Calculations on RbP3O8 in P1 with DFT (r2SCAN) yield a volumetric mass density of 2.29 g/cm3 and a cohesive energy per atom of 5.04 eV per atom.
Calculations on BiCsSr in P4/nmm, No. 129 with DFT (PBE) yield a formation energy of -0.7 eV per atom.
Calculations on Br4LuRb in P2/c, No. 13 with DFT (PBE) yield a net magnetic moment μ of 0.0 μ_B/atom.
Calculations on Ca2Ni2Zn15 in R-3m, No. 166 with DFT (r2SCAN) yield a formation energy of -0.2 eV per atom.
Calculations on CrVO4-type O4PTi in Cmcm, No. 63 with r²SCAN+U yield a calculated direct band gap of 2.30 eV.
With DFT (r2SCAN), we obtain for Ag4O12Ta3Ti in R-3, No. 148 a net magnetic moment μ of 0.1 μ_B/atom.
With r²SCAN+U, we obtain for KO5ScV3 in R3m, No. 160 a volume of 11 Å³ per atom.
With DFT (r2SCAN), we obtain for Ba3Ir4Tl4 in I-43m a net magnetic moment μ of 0.0 μ_B/atom.
With PBEsol+DMFT at 600 K with U = 4.4 eV, we obtain for natalyite (NaO6Si2V) (u: 4.4, double counting: following, kelvin: 600) a magnetic-ion PDOS normalized to the total DOS at the poorer DMFT gap edge (0 when the gap is absent or determined by a wide band) of 90 %.
Calculations on BaCaAsF in P4/nmm with DFT (r2SCAN) yield a volumetric mass density of 4.21 g/cm3, an E_hull (compound itself excluded from the hull) of 71 meV per atom and a cohesive energy per atom of 4.35 eV per atom.
Calculations on NaFeO2 in P41212 with r²SCAN+U yield a volumetric mass density of 3.31 g/cm3 and an E_hull (compound itself excluded from the hull) of 10 meV per atom. In the lab, NaFeO2 (phase not stated) shows a density of 4.05 g/cm³.
Calculations on HOV in P4/mmm, No. 123 with DFT (r2SCAN) yield a volumetric mass density of 4.00 g/cm3, an E_hull (compound itself excluded from the hull) of 420 meV per atom, a cohesive energy per atom of 4.43 eV per atom and a density of states at the Fermi energy of 0.32 per eV per atom.